Formula, System, Method, Remark, Result
reaction Rh(acac)(cod)* → Rh(CH3C(O)CHC(CH2)O)(cod)* + H* on Rh(211) precovered with 7.3 CO per nm², "1.78 nm² cell, acac: acetylacetonate, cod: 1,5-cyclooctadiene", harmonic transition-state theory on optB88-vdW//rev-vdW-DF2, "the same calculation in rev-vdW-DF2 missed its lab check on clean surfaces' barriers; the barrier may be too high, as the path starts above the reactants' lowest state; may be too fast, as any rise to the separated fragments isn't counted", "log10 of the forward rate constant in s⁻¹ (200 °C) 3.4; log10 of the forward rate constant in s⁻¹ (300 °C) 4.9; log10 of the forward rate constant in s⁻¹ (400 °C) 6.0; log10 of the reaction probability per collision from the gas (300 °C, if the layer doesn't block it) 0.0"
reaction Ru(Me-amd)2(CO)2* → Ru(Me-amd)(CO)2* + Me-amd* on Ru(0001) precovered with 3.8 NH per nm², "1.59 nm² cell, Me-amd: N,N'-dimethylacetamidinate", harmonic transition-state theory on RPBE//rev-vdW-DF2, "the barrier may be far too high, as the path may not begin at the reactant's lowest pose; DFT didn't follow the whole path; may be too fast, as any rise to the separated fragments isn't counted; the reactant is unbound in this method, so this means little", log10 of the forward rate constant in s⁻¹ (200 °C) 12.5; log10 of the forward rate constant in s⁻¹ (300 °C) 12.8; log10 of the forward rate constant in s⁻¹ (400 °C) 13.0
the reaction CH3CH* → CH2CH* + H* on Ir(100), -, harmonic transition-state theory on rev-vdW-DF2, this method missed its lab check on barriers, "log10 of the forward rate constant in s⁻¹ (200 °C) 7.7; log10 of the forward rate constant in s⁻¹ (300 °C) 8.6; log10 of the forward rate constant in s⁻¹ (400 °C) 9.2; log10 of the backward rate constant in s⁻¹ (300 °C, per site at unit coverages) 3.0"
NH(ads) → H(ads) + N(ads) on Mo(321) at 14.4 nm⁻² NH precoverage, 1.11 nm² cell, harmonic transition-state theory on r²SCAN+rVV10//rev-vdW-DF2, "the same calculation in rev-vdW-DF2 missed its lab check on clean surfaces' barriers; the layer rearranges into a higher form than its reference, and a lower one may exist; the search may have missed a lower arrangement of the layer", "log10 of the forward rate constant in s⁻¹ (200 °C) 3.8; log10 of the forward rate constant in s⁻¹ (300 °C) 5.4; log10 of the forward rate constant in s⁻¹ (400 °C) 6.5; log10 of the backward rate constant in s⁻¹ (300 °C, per site at unit coverages) 0.4"
reaction AlH2(hfac)* → AlH2* + hfac* on Al/Cu-terminated θ-CuAl2(101), hfac: hexafluoroacetylacetonate, harmonic transition-state theory on optB88-vdW//rev-vdW-DF2, "the same calculation in rev-vdW-DF2 missed its lab check on barriers; the saddle has no imaginary mode on a rigid slab; the surface itself rearranges; the barrier may be too low, as DFT didn't follow the whole path; DFT didn't follow the whole path", log10 of the forward rate constant in s⁻¹ (200 °C) -0.9; log10 of the forward rate constant in s⁻¹ (300 °C) 1.6; log10 of the forward rate constant in s⁻¹ (400 °C) 3.3; log10 of the reaction probability per collision from the gas (300 °C) 0.0
RuH2(PF3)4* → RuH2(PF3)3* + PF3* on RuAl(100) with Al termination and a C2H5 precoverage of 4.3 per nm², 1.61 nm² cell, harmonic transition-state theory on optB88-vdW//rev-vdW-DF2, "the same calculation in rev-vdW-DF2 missed its lab check on clean surfaces' barriers; an adsorbed state may be short-lived; only a state on top of the layer, and a chemisorbed one may have been missed; the barrier may be too high, as the path starts above the reactants' lowest state; may be too fast, as any rise to the separated fragments isn't counted", log10 of the forward rate constant in s⁻¹ (200 °C) -1.1; log10 of the forward rate constant in s⁻¹ (300 °C) 1.3; log10 of the forward rate constant in s⁻¹ (400 °C) 2.9
splitting of surface-bound Al(N(CH3)2) into Al and N(CH3)2 adsorbates on a Ni2Al3(10-11) slab terminated by a layer of aluminum, -, harmonic transition-state theory on rev-vdW-DF2, this method missed its lab check on barriers, "log10 of the forward rate constant in s⁻¹ (200 °C) 6.0; log10 of the forward rate constant in s⁻¹ (300 °C) 7.3; log10 of the forward rate constant in s⁻¹ (400 °C) 8.3; log10 of the backward rate constant in s⁻¹ (300 °C, per site at unit coverages) 2.8"